Computed values

Crystal  Space group  Functional  Mean atomic volume [Å³ per atom]
ordered LiMg0.5Cd0.5Bi  No. 115  r²SCAN0  26